Computed values

Formula  Space group  Theory  Result
intermetallic Nb3Au  Pm-3n  vdW-DF3-opt2  spin contribution to the Nb magnetic moment 0.00 Bohr magnetons
niobium iron antimonide (NbFeSb)  F-43m  r²SCAN  spin contribution to the Nb magnetic moment 0.00 Bohr magnetons; spin contribution to the Fe magnetic moment 0.00 Bohr magnetons